## a-SiO2 with an OH site density of 4.1 sites/nm², reaction O-H* + RuCpEt(CO)2 → O-RuEt(CO)2* + CpH (RuCpEt(CO)2 = dicarbonyl(cyclopentadienyl)(ethyl)ruthenium), 1.45 nm² cell
r2SCAN+rVV10 results
remark: this method missed its lab check on barriers; one patch of a glass that a learned potential made; the adsorbed and transition states count from slightly different forms of the surface; the reference surface relaxed to a lower form; the slab has a lower form
activation barrier from the adsorbed state: 1.57 eV

## bare non-crystalline InGaZnO4, surface Ga atom (bonded to 3 O, and to F of the adsorbate; 1.2 Å below the adsorbate-free surface's top heavy atom) beside intact adsorbed WF6, coverage 0.86 per nm²
HSE06 ΔSCF on r2SCAN+rVV10 geometries results
remark: its lab check passed, but had no case like this; one small patch, and a learned potential made the glass; partly dissociated, with a bond stretched by over 18%; its calibration, in a metal, may not carry over; a bond of the surface opens
Ga 2p3/2 core-electron binding energy (CEBE) from the adsorbate-free substrate's vacuum level on a scale anchored to one measured line: 1124.30 eV

## a-HfO2 with an OH site density of 6.7 sites/nm², reaction O-H* + SiMe2(tBu)(NMe2) → O-SiMe2(tBu)* + HNMe2 (SiMe2(tBu)(NMe2) = (tert-butyl)(dimethylamino)dimethylsilane), 1.19 nm² cell, gas at 10 Pa
transition-state theory on ωB97M-V//r2SCAN+rVV10 results
remark: r2SCAN+rVV10 missed its lab check on sticking probabilities; one patch of a glass that a learned potential made
log₁₀ of the net reaction rate per surface site (s⁻¹) at 150 °C, side reactions ignored: -7.2
log₁₀ of the net reaction rate per surface site (s⁻¹) at 250 °C, side reactions ignored: -6.6
log₁₀ of the net reaction rate per surface site (s⁻¹) at 350 °C, side reactions ignored: -6.2
log₁₀ of the net reaction rate per surface site (s⁻¹) at 450 °C, side reactions ignored: -5.9